DFT results

Task: estimate the r²SCAN+rVV10 result for Zr3S2Se4 [P-3m1] (+2% biaxial strain in the (0001) plane, other dimensions held).
Answer: calculated direct band gap 1.099 eV

Task: estimate the optB86b-vdW result for hexagonal Sr5Mg [P-6m2, no. 187] (remark: doubtful: it includes the strain energy of another functional's geometry).
Answer: E_form 0.05 eV atom⁻¹

Q: What does LDA give for rhombohedral Cd3Mg2STe4 [R3m, no. 160]?
A: The calculated direct band gap is 0.294 eV.

Task: estimate the PBEsol result for tetragonal ZrCrN [P4/nmm, no. 129].
Answer: minimum optical phonon frequency ω_min at the Γ point (imaginary modes negative) 128.5 1/cm

Q: What does r2SCAN give for Pb3MgS4 [Amm2] (remark: without LO-TO splitting)?
A: The highest optical phonon frequency at Γ is 312 1/cm.

Q: What does PBEsol give for orthorhombic HfNi5 [Cmmm, no. 65] (under biaxial strain of +3% in the (100) plane)?
A: The total energy per atom referenced to zero strain is 14.73 meV atom⁻¹ and the mean in-plane stress (negative in compression) is 6.131 GPa.

Task: estimate the optB88-vdW result for rhombohedral Sn3SeS5 [R3, no. 146].
Answer: hole effective mass mh* harmonically averaged over directions 0.598 mₑ, arithmetic mean of the Voigt and Reuss shear moduli 20.76 GPa, E_VRH 52.13 GPa, c11 111.0 GPa and c12 30.56 GPa

Task: estimate the HSE06 result for monoclinic Li2HgSiS3Se [Cm, no. 8].
Answer: calculated energy gap 2.61 eV

Q: What does PET-OMAD-S (machine-learned potential) give for orthorhombic Zn3Cu [Pmmm, no. 47]?
A: The arithmetic mean of the Voigt and Reuss shear moduli is 39.71 GPa, the E_VRH is 105.3 GPa, the Poisson's ratio (Hill) is 0.326, the vL (polycrystal) is 4.309 km/s, the transverse sound velocity vt of the polycrystalline aggregate is 2.190 km/s and the elastic Debye temperature θD is 310.6 K.

Q: What does r2SCAN give for rhombohedral BiOF [R-3m, no. 166]?
A: The minimum optical phonon frequency ω_min at the Γ point (imaginary modes negative) is 52.63 1/cm.

Task: estimate the r2SCAN result for tetragonal YNiAl2 [P4/mmm, no. 123] (remark: doubtful: the cell and its end members may not have kept one structure).
Answer: enthalpy of mixing ΔH_mix from the Pm-3m end members YAl and NiAl 277.2 meV atom⁻¹

Q: What does BEEF-vdW give for Cs2PbCl2At2 [I4/mmm] (at 1.5 GPa) (remark: without LO-TO splitting)?
A: The highest optical phonon frequency at Γ is 145 1/cm.